ordered Ge1.5Si1.5C [Pmm2]; DFT-PBEsol; N(E) within ~0.4 eV of EF: 0.170 states/eV per atom
ordered Ga0.4Al0.6P0.4As0.6 [Imm2]; hybrid DFT (HSE06); theoretical VBM–CBM gap: 2.1 eV
Hf3SSe7Sn, atomically thin sheet; DFT-PBEsol; ionization energy: 5.7 eV
NaLiB2Cl8 [Amm2]; DFT-PBEsol; density ρ: 2.006 g/cm^3; mean nearest-neighbor separation: 1.984 Å; lattice constant a: 8.404 Å; b: 7.859 Å; lattice parameter c: 8.400 Å; avg. 1NN shell distance (Cl site): 1.853 Å
GeO6Si2 [C222], +1% uniaxial strain parallel to [010]; DFT-PBE; average volume per atom: 15 Å³ per atom
O4ScTa [I-4m2]; DFT-PBE; second-order elastic constant C13: 117.0 GPa; second-order elastic constant C33: 182.7 GPa; second-order elastic constant C44: 35.57 GPa; Voigt-Reuss-Hill Poisson ratio ν_VRH: 0.351; isotropic aggregate VP: 6.373 km s⁻¹; speed of sound (shear waves, polycrystal): 3.055 km s⁻¹
CuP2 [P21/c], +2.4% uniaxial strain along [010]; DFT-PBEsol; lowest zone-center optical phonon frequency (negative if imaginary): 92.36 cm⁻¹
PdPtS2Te2 [Pm], +1.6% biaxial strain parallel to (001); optB88-vdW; theoretical VBM–CBM gap: 0.0 eV